compound	space group	case	method	energy to give off H2 by the RPA [eV per molecule]
LaYH4	P4/mmm, #123	reaction: release_H2	the RPA on a reaction (on r2SCAN's orbitals)	1.92